{"formula": "pristine (010) surface of β-Ga2O3", "case": "ordered monolayer of the sulfonic acid C4H10O3S (R-SO3H → RSO3* + H*, R = butyl, H* on a surface anion), 2.91 molecules per nm², 2 per cell", "xc": "optB88-vdW on rev-vdW-DF2 geometries", "remark": "not checked against measurements; the uncoated surface has a lower, rebuilt form", "ΔE_rxn per molecule (vs uncoated surface + gas, negative if favourable) [eV]": -3.46}